Computed values

Cs3SbBr6 [Fm-3m] by r²SCAN+rVV10 -> magnetic moment 0.00 μB per atom
B8 BeTe by r²SCAN+rVV10 -> magnetic moment 0.00 μB per atom
LiNbO3-type PbNiO3 by r²SCAN+U -> magnetic moment 0.00 μB per atom
NbON [I4_1md] by optB86b-vdW -> magnetic moment 0.00 μB per atom
AgInTe2 [Pmc21] by r²SCAN+rVV10 -> magnetic moment 0.00 μB per atom
monoclinic Li2CO3 by r²SCAN -> magnetic moment 0.00 μB per atom
Th2SnPo [R-3m] by r²SCAN -> magnetic moment 0.00 μB per atom
Cs3K2ThP3 [C2/m] by r²SCAN+rVV10 -> magnetic moment 0.00 μB per atom
KNb(BO3)2 [R-3] by optB86b-vdW -> magnetic moment 0.00 μB per atom
cubic BaTiO3 [Pm-3m] by r²SCAN -> magnetic moment 0.00 μB per atom
Nb3Re3Si2B [P-62m] by r²SCAN -> magnetic moment 0.00 μB per atom
KAg2AuO2 [Ibam] by r²SCAN -> magnetic moment 0.00 μB per atom
LiTlS [P4/nmm] by r²SCAN+rVV10 -> magnetic moment 0.00 μB per atom
LiZrS2 [R-3m] by r²SCAN -> magnetic moment 0.00 μB per atom
LiSrP [P-6m2] by HSE06 -> magnetic moment 0.00 μB per atom
CsZnCl3 [R3m] by r²SCAN -> magnetic moment 0.00 μB per atom
Cu3Al [I4/mmm] by r²SCAN -> magnetic moment 0.00 μB per atom
Cs2Ba(TeO3)2 [R-3m] by r²SCAN+rVV10 -> magnetic moment 0.00 μB per atom
Pb3BiCuSnTe6 [P6_3] by r²SCAN -> magnetic moment 0.00 μB per atom
Ca4Ga2As2S3 [R-3m] by r²SCAN -> magnetic moment 0.00 μB per atom
AgI2Cl [Cm] by r²SCAN+rVV10 -> magnetic moment 0.00 μB per atom
ThIrC [P4_2/mmc] by PBE -> magnetic moment 0.00 μB per atom
K2IrC2 [P-3m1] by r²SCAN+rVV10 -> magnetic moment 0.00 μB per atom
HfBeAs2 [P3m1] by r²SCAN -> magnetic moment 0.00 μB per atom
Li2HgB2 [R-3m] by r²SCAN -> magnetic moment 0.00 μB per atom
Na2(OH)Br [P21/m] by r²SCAN+rVV10 -> magnetic moment 0.00 μB per atom
Rb2CuSbCl6 [Fm-3m] by r²SCAN+rVV10 -> magnetic moment 0.00 μB per atom
AgCu2PSe3S [Pmn2_1] by r²SCAN -> magnetic moment 0.00 μB per atom
CrSnO2F [P4mm] by r²SCAN+rVV10 -> magnetic moment 0.00 μB per atom
Pb2Al2O5 [C2/c] by r²SCAN -> magnetic moment 0.00 μB per atom
BaPt2O4 [Pnma] by r²SCAN -> magnetic moment 0.00 μB per atom
KNa3In4O8 [R-3m] by r²SCAN -> magnetic moment 0.00 μB per atom